DFT results

r2SCAN predicts that Cu substituting for Ta in amorphous Ta₃₆Si₁₄N₅₀ (mean over sites) (remark: a learned potential made the glass) has a Bader charge of Cu of 0.57 e, a Bader volume of Cu of 10.7 Å³, a magnetic moment of Cu of 0.0 μB and a distance from Cu to its nearest atom of 2.00 Å.

rev-vdW-DF2 predicts that a 3-layer stack of WSe2 in AbA BcB AbA stacking (sites lettered from the bottom, anions in capitals, doped by two symmetric gates, carriers at 300 K, atoms held fixed, steps are vacuum above minus below, each extrapolated to the plane midway between the outermost atoms) (remark: the same calculation in r2SCAN+rVV10 missed its lab check) has an electrostatic potential step with 3×10¹³ holes per cm² of 0.0 mV, an electrostatic potential step with 1×10¹³ holes per cm² of 0.0 mV, an electrostatic potential step with 0.3×10¹³ holes per cm² of 0.0 mV, an electrostatic potential step with no carriers of 0.0 mV, an electrostatic potential step with 0.3×10¹³ electrons per cm² of 0.0 mV and an electrostatic potential step with 1×10¹³ electrons per cm² of 0.0 mV.